We ran r2SCAN on the (20-1) surface of NbP2 (C2/m) and found that its vacuum work function is 5.1 eV.

We ran r2SCAN on a (331)-oriented surface of Heusler Co2ZnGe and found that its vacuum work function is 4.5 eV.